Calculated properties

Crystal & Space group & System & Method & Adsorption energy of CO in the RPA [eV] \\
\hline
α-BW & I41/amd & (001) facet, sites: 2 & RPA, on RPBE's structures & -1.50 \\
D022 Al3V & I4/mmm & (112) facet & RPA, on RPBE's structures & -1.52 \\